DFT results

r2SCAN+rVV10 predicts that the reaction SiCl3* → SiCl2* + Cl* (further dissociation; following Si2Cl6 → SiCl3* + SiCl3*; the grafted Si is bonded to no atom of the surface; SiCl3 = trichlorosilyl) on bare TiN(100) (1.16 nm² cell) (remark: its electronic state is in doubt) has a Bader charge of the reacting Ti atom at the transition state of 1.86 e, a Bader charge of the reacting Si atom at the transition state of 1.40 e and a Bader charge of the reacting Cl atom at the transition state of -0.68 e.